Computed values

We ran binary-encounter-Bethe (BEB) theory on Hartree-Fock orbitals with an ωB97M-V threshold on gaseous RhCl(CO) (name: carbonylchlororhodium) (remark: not checked against measurements; Hartree-Fock's electronic state may differ from DFT's; a ground state's spin is unsure) and found that its Maxwellian EII rate coefficient at kT_e = 2 eV is 3e-16 m³/s, its Maxwellian EII rate coefficient at kT_e = 3 eV is 2.4e-15 m³/s, its Maxwellian EII rate coefficient at kT_e = 5 eV is 1.5e-14 m³/s and its Maxwellian EII rate coefficient at kT_e = 10 eV is 7.5e-14 m³/s.

We ran a collision-limit estimate on ωB97M-V//PBE0-D3(BJ) on the gas-phase reaction Si(OMe)3(O2CH) → Si(OMe)3 + O2CH (remark: not checked against measurements) and found that its log10(k∞,max/s⁻¹) at 200 °C is -40.8, its log10(k∞,max/s⁻¹) at 300 °C is -30.3 and its log10(k∞,max/s⁻¹) at 400 °C is -23.0.

When the reaction Mo((CH3)3CN)2(N(CH3)2)2* → Mo(CH3C(CH2)(CH3)N)((CH3)3CN)(N(CH3)2)2* + H* on Mo(110) precovered with 9.1 H per nm² (1.75 nm² cell) is calculated with harmonic transition-state theory on RPBE//rev-vdW-DF2 (remark: may be too fast, as any rise to the separated fragments isn't counted; the reactant is unbound in this method, so this means little), the log10 of the forward rate coefficient in s⁻¹ at 200 °C is 2.0, the log10 of the forward rate coefficient in s⁻¹ at 300 °C is 3.8 and the log10 of the forward rate coefficient in s⁻¹ at 400 °C is 5.1.

When the single Shockley stacking fault (4,2) on (0001) in SiC (space group P63mc) (6H polytype, Zhdanov numbers counted towards the Si face, under 2% compressive biaxial strain in the plane) is calculated with DFT-r2SCAN, the expansion normal to the fault plane is 0.00 Å and the fault-induced potential step ΔV (electron potential energy), crossing towards the cation face is 0.000 eV.

We ran HISS on an Ir-for-Al substitution in α-aluminium oxide (net magnetization 3 μB (q = +3), 2 μB (q = +2)) (remark: such values missed their lab check) and found that its classical (Franck-Condon) emission energy for radiative electron capture at charge +3 is 7.91 eV and its vertical optical transition energy for hole ionization at q = +3 is 1.53 eV.

When the gas-phase reaction AlH2(iPr-amd) → AlH(CH3CH(CH3)NC(CH2)NCH(CH3)CH3) + H2 (iPr-amd: N,N'-diisopropylacetamidinate) is calculated with transition-state theory on ωB97M-V//PBE0-D3(BJ) with Lindemann falloff (remark: this method missed its lab check on main-group rates), the log10 of the rate constant in s⁻¹ at 300 °C in 100 Pa of N2 is -8.1.

We ran r2SCAN+rVV10 on H2O adsorbed at the a-HfO2 surface with an F density of 6.7 per nm² (undissociated, 0.84 molecules/nm²) (remark: one small patch, and a learned potential made the glass; the surface is metastable, as it has a lower form; a bond of the surface opens) and found that its shortest O(adsorbate)-Hf(surface) bond length is 2.25 Å, its shortest H-bond distance r(H···F), adsorbate O-H donor is 1.61 Å and its largest O-H bond length change, adsorbed minus free molecule is 0.029 Å.

When the Σ41 (443)[1-10] symmetric tilt grain boundary in CsCl-type RhAl is calculated with r2SCAN + Landauer transport (remark: this method missed its lab check on pure metals' clean boundaries; a lower structure may exist), the resistance-area product is 3.90 fΩ m², the average probability of electron reflection is 62.1 % and the ballistic Landauer conductance per unit area is 0.1592 ×10¹⁵ S/m².

We ran rev-vdW-DF2//r2SCAN+rVV10 on H2 adsorbed on a full inhibitor layer of pivalic acid (bound by tBuCOOH + OH* → C5H9O2* + H2O; 0.7 per nm²) on methylated amorphous SiO2 with 2.8 Si-CH3/nm² and 1.4 OH/nm² (model of SiOCH) (1.45 nm² supercell) (remark: r2SCAN+rVV10 missed its lab check on layers' densities and losses; one patch of a glass that a learned potential made; the slab may have a lower form) and found that its adsorption energy for molecular (undissociated) adsorption, negative if favourable is -0.11 eV.

When an In atom (bonded to 5 O at 2.09 to 2.31 Å) in InGaZnO4 in a low-density amorphous state at 5.24 g/cm³ (melt-quench model no. 5, without defects) is calculated with LAK on r2SCAN geometries (remark: such values missed their lab check, which had only other elements; a learned potential made the glass), the C_Q(¹¹⁵In) is -184 MHz.

We ran LAK on r2SCAN geometries on an O atom (bonded to 1 In and 2 Ga; 3.30 Å from the defect) at an O vacancy (charge +2; the missing O was bonded to 1 In, 1 Ga and 1 Zn; nearest metals In at 2.4 Å, Zn at 2.4 Å, Ga at 3.2 Å, Ga at 3.3 Å and In at 3.4 Å) in amorphous In-Ga-Zn oxide (In:Ga:Zn = 1:3:2) (remark: such values missed their lab check; a learned potential made the glass; includes a lasting rearrangement of the glass) and found that its ¹⁷O quadrupole coupling constant (C_Q) is 5.40 MHz.

When TiO2 (rutile) (P42/mnm phase, (001) film under 25% of the coherent epitaxial strain for IrO2) is calculated with r2SCAN+rVV10 (remark: not checked against measurements), the O contribution to the valence band maximum is 0.98 and the Ti weight at the conduction band minimum (CBM) is 0.97.